Simulation summary

Within r2SCAN meta-GGA, Ba$_2$La$_2$O$_5$ [Pnma, #62] is found to have a linear pressure coefficient of E$_g$ of 34.6 meV/GPa, a computed V(dE_g/dV) of -2.31 eV, a computed hydrostatic deformation potential of the lowest direct gap (dE/d ln V) of -2.10 eV and a bulk modulus B of 66.8 GPa. Within r2SCAN meta-GGA, Mg3Zr2TiN6 [C2/m] is found to have a linear pressure coefficient of E$_g$ of -4.6 meV/GPa, a computed V(dE_g/dV) of 0.90 eV, a computed hydrostatic deformation potential of the lowest direct gap (dE/d ln V) of -0.10 eV and a bulk modulus B of 194 GPa. Within r²SCAN+U, CaMnTi$_2$O$_6$ [P4$_2$mc, #105] is found to have a linear pressure coefficient of E$_g$ of -36.5 meV/GPa, a computed V(dE_g/dV) of 6.73 eV, a computed hydrostatic deformation potential of the lowest direct gap (dE/d ln V) of 6.94 eV, a fractional change in magnetic moment per fractional change in volume of 0.08 and a bulk modulus B of 184 GPa. CaGeF6 [R-3] was studied in r2SCAN meta-GGA, where its linear pressure coefficient of E$_g$ equals -4.1 meV/GPa, its computed V(dE_g/dV) equals 0.04 eV, its computed hydrostatic deformation potential of the lowest direct gap (dE/d ln V) equals -1.27 eV and its bulk modulus B equals 8.8 GPa. Within r²SCAN+rVV10, Sn$_4$GeS$_6$ [Cc, #9] is found to have a linear pressure coefficient of E$_g$ of -83.7 meV/GPa, a computed V(dE_g/dV) of 1.87 eV, a computed hydrostatic deformation potential of the lowest direct gap (dE/d ln V) of 1.54 eV and a bulk modulus B of 22.3 GPa. C$_{16}$H$_{11}$AgF$_2$N$_3$O$_2$P [P$\bar{1}$, #2] was studied in r²SCAN+rVV10, where its linear pressure coefficient of E$_g$ equals -56.8 meV/GPa, its computed V(dE_g/dV) equals 0.64 eV, its computed hydrostatic deformation potential of the lowest direct gap (dE/d ln V) equals 0.72 eV and its bulk modulus B equals 11.3 GPa. Within r²SCAN+U, NiGa$_2$MoO$_6$ [C2/c, #15] is found to have a linear pressure coefficient of E$_g$ of 0.5 meV/GPa, a computed V(dE_g/dV) of -0.09 eV, a computed hydrostatic deformation potential of the lowest direct gap (dE/d ln V) of -0.15 eV, a fractional change in magnetic moment per fractional change in volume of 0.17 and a bulk modulus B of 179 GPa. Within r2SCAN meta-GGA, Cu$_2$ZrTe$_2$Se [C2/m, #12] is found to have a linear pressure coefficient of E$_g$ of -52.8 meV/GPa, a computed V(dE_g/dV) of 2.34 eV, a computed hydrostatic deformation potential of the lowest direct gap (dE/d ln V) of 1.76 eV and a bulk modulus B of 44.2 GPa. Within r2SCAN meta-GGA, Cs3La(N3)6 [P-1] is found to have a linear pressure coefficient of E$_g$ of 60.3 meV/GPa, a computed V(dE_g/dV) of -1.32 eV, a computed hydrostatic deformation potential of the lowest direct gap (dE/d ln V) of -1.59 eV and a bulk modulus B of 21.9 GPa. Within r²SCAN+rVV10, HfSn$_2$F$_8$ [C2/m, #12] is found to have a linear pressure coefficient of E$_g$ of -80.7 meV/GPa, a computed V(dE_g/dV) of 1.60 eV and a bulk modulus B of 19.9 GPa. Within r2SCAN meta-GGA, Sr$_2$Ag$_2$IrO$_6$ [C2/m, #12] is found to have a linear pressure coefficient of E$_g$ of 4.1 meV/GPa, a computed V(dE_g/dV) of -0.20 eV, a computed hydrostatic deformation potential of the lowest direct gap (dE/d ln V) of -0.20 eV, a fractional change in magnetic moment per fractional change in volume of 0.08 and a bulk modulus B of 48.5 GPa. Within r²SCAN+rVV10, C$_{12}$H$_{10}$N$_2$O$_5$Pb [Cc, #9] is found to have a linear pressure coefficient of E$_g$ of -175 meV/GPa, a computed V(dE_g/dV) of 3.45 eV, a computed hydrostatic deformation potential of the lowest direct gap (dE/d ln V) of 3.21 eV and a bulk modulus B of 19.7 GPa. Within r²SCAN+rVV10, Ac$_4$N$_2$Te$_2$S [C2/m, #12] is found to have a linear pressure coefficient of E$_g$ of -40.0 meV/GPa, a computed V(dE_g/dV) of 2.10 eV, a computed hydrostatic deformation potential of the lowest direct gap (dE/d ln V) of 2.45 eV and a bulk modulus B of 52.4 GPa. CeMoBO6 [P21/c] was studied in r²SCAN+U, where its linear pressure coefficient of E$_g$ equals -92.0 meV/GPa, its computed V(dE_g/dV) equals 8.09 eV, its computed hydrostatic deformation potential of the lowest direct gap (dE/d ln V) equals 8.04 eV, its fractional change in magnetic moment per fractional change in volume equals 0.03 and its bulk modulus B equals 87.9 GPa. lithium ytterbium tetraphosphate (LiYbP$_4$O$_{12}$) [C2/c, #15] was studied in r2SCAN meta-GGA, where its linear pressure coefficient of E$_g$ equals 24.9 meV/GPa, its computed V(dE_g/dV) equals -1.46 eV, its computed hydrostatic deformation potential of the lowest direct gap (dE/d ln V) equals -1.45 eV, its fractional change in magnetic moment per fractional change in volume equals 0.01 and its bulk modulus B equals 58.9 GPa. Within r2SCAN meta-GGA, CaRhF$_6$ [R$\bar{3}$, #148] is found to have a linear pressure coefficient of E$_g$ of -29.1 meV/GPa, a computed V(dE_g/dV) of 0.38 eV, a computed hydrostatic deformation potential of the lowest direct gap (dE/d ln V) of 0.34 eV, a fractional change in magnetic moment per fractional change in volume of 0.01 and a bulk modulus B of 13.1 GPa. Ti2WO6 [C2/m] was studied in r²SCAN+U, where its linear pressure coefficient of E$_g$ equals -14.7 meV/GPa, its computed V(dE_g/dV) equals 3.39 eV, its computed hydrostatic deformation potential of the lowest direct gap (dE/d ln V) equals 3.39 eV, its fractional change in magnetic moment per fractional change in volume equals 0.12 and its bulk modulus B equals 230 GPa. Zr(BH$_4$)$_4$ [P$\bar{4}$3m, #215] was studied in r²SCAN+rVV10, where its linear pressure coefficient of E$_g$ equals -218 meV/GPa, its computed V(dE_g/dV) equals 1.77 eV, its computed hydrostatic deformation potential of the lowest direct gap (dE/d ln V) equals 2.14 eV and its bulk modulus B equals 8.1 GPa. Within r2SCAN meta-GGA, Sm$_3$CuSiS$_7$ [P6$_3$, #173] (remark: 4f levels left out) is found to have a linear pressure coefficient of E$_g$ of -15.1 meV/GPa, a computed V(dE_g/dV) of 1.12 eV, a computed hydrostatic deformation potential of the lowest direct gap (dE/d ln V) of 0.53 eV and a bulk modulus B of 74.0 GPa. Within r2SCAN meta-GGA, alpha-calcium borohydride [Fddd, #70] is found to have a linear pressure coefficient of E$_g$ of -141 meV/GPa, a computed V(dE_g/dV) of 2.80 eV, a computed hydrostatic deformation potential of the lowest direct gap (dE/d ln V) of 2.80 eV and a bulk modulus B of 19.9 GPa. Within r²SCAN+rVV10, NbSeBr$_3$ [P2/c, #13] is found to have a linear pressure coefficient of E$_g$ of -47.8 meV/GPa, a computed V(dE_g/dV) of 0.77 eV, a computed hydrostatic deformation potential of the lowest direct gap (dE/d ln V) of 0.34 eV and a bulk modulus B of 16.1 GPa. NiPt(NH3)4(C2O4)2·4H2O [I222] was studied in r²SCAN+U+rVV10, where its linear pressure coefficient of E$_g$ equals -159 meV/GPa, its computed V(dE_g/dV) equals 5.33 eV, its computed hydrostatic deformation potential of the lowest direct gap (dE/d ln V) equals 5.35 eV and its bulk modulus B equals 33.5 GPa. Within r²SCAN+U, ScTiV$_2$O$_6$ [R3, #146] is found to have a linear pressure coefficient of E$_g$ of -2.9 meV/GPa, a computed V(dE_g/dV) of 0.59 eV, a computed hydrostatic deformation potential of the lowest direct gap (dE/d ln V) of 0.20 eV, a fractional change in magnetic moment per fractional change in volume of 0.29 and a bulk modulus B of 202 GPa. potassium yttrium borohydride (KY(BH$_4$)$_4$) [Cmcm, #63] was studied in r2SCAN meta-GGA, where its linear pressure coefficient of E$_g$ equals -274 meV/GPa, its computed V(dE_g/dV) equals 1.58 eV, its computed hydrostatic deformation potential of the lowest direct gap (dE/d ln V) equals 1.63 eV and its bulk modulus B equals 5.8 GPa. MgMn2Ge4O12 [C2] was studied in r²SCAN+U, where its linear pressure coefficient of E$_g$ equals 15.6 meV/GPa, its computed V(dE_g/dV) equals -1.78 eV, its computed hydrostatic deformation potential of the lowest direct gap (dE/d ln V) equals -1.58 eV, its fractional change in magnetic moment per fractional change in volume equals 0.15 and its bulk modulus B equals 114 GPa. Within r²SCAN+rVV10, ordered W$_{0.875}$Mo$_{0.125}$Se$_2$ [P$\bar{6}$m2, #187] is found to have a linear pressure coefficient of E$_g$ of -84.9 meV/GPa, a computed V(dE_g/dV) of 3.34 eV and a bulk modulus B of 39.3 GPa. Within r²SCAN+U, cubic Ba1 Mn1 O6 Sr1 W1 [F-43m] is found to have a linear pressure coefficient of E$_g$ of -53.0 meV/GPa, a computed V(dE_g/dV) of 7.35 eV, a computed hydrostatic deformation potential of the lowest direct gap (dE/d ln V) of 7.35 eV, a fractional change in magnetic moment per fractional change in volume of 0.11 and a bulk modulus B of 139 GPa. Within r²SCAN+rVV10, Ba$_2$TbInSe$_5$ [Cmc2$_1$, #36] (remark: 4f levels left out) is found to have a linear pressure coefficient of E$_g$ of -16.7 meV/GPa, a computed V(dE_g/dV) of 0.67 eV, a computed hydrostatic deformation potential of the lowest direct gap (dE/d ln V) of 0.67 eV and a bulk modulus B of 39.9 GPa. Janus SnSeS [P3m1, #156] was studied in r²SCAN+rVV10, where its linear pressure coefficient of E$_g$ equals -22.1 meV/GPa, its computed V(dE_g/dV) equals 0.56 eV, its computed hydrostatic deformation potential of the lowest direct gap (dE/d ln V) equals -0.82 eV and its bulk modulus B equals 25.2 GPa. Sr$_2$IrTaO$_6$ [Fm$\bar{3}$m, #225] was studied in r2SCAN meta-GGA, where its linear pressure coefficient of E$_g$ equals 24.0 meV/GPa, its computed V(dE_g/dV) equals -4.73 eV, its computed hydrostatic deformation potential of the lowest direct gap (dE/d ln V) equals -4.79 eV and its bulk modulus B equals 197 GPa. Rb2MgHgF6 [Fm-3m] was studied in r2SCAN meta-GGA, where its linear pressure coefficient of E$_g$ equals 40.7 meV/GPa, its computed V(dE_g/dV) equals -2.77 eV, its computed hydrostatic deformation potential of the lowest direct gap (dE/d ln V) equals -2.77 eV and its bulk modulus B equals 68.0 GPa. Within r2SCAN meta-GGA, ScGaF$_6$ [Fm$\bar{3}$m, #225] is found to have a linear pressure coefficient of E$_g$ of 67.0 meV/GPa, a computed V(dE_g/dV) of -7.49 eV, a computed hydrostatic deformation potential of the lowest direct gap (dE/d ln V) of -7.51 eV and a bulk modulus B of 112 GPa.